Computed values

When Ga3AlPBiAs2 (Pm) is calculated with HSEsol+SOC (remark: doubtful: it includes the strain energy of another functional's geometry), the energy of mixing ΔE_mix (reference states: Ga3AlPAs3 and Ga3AlPBi3, both in space group Pmm2) is 36.05 meV/atom.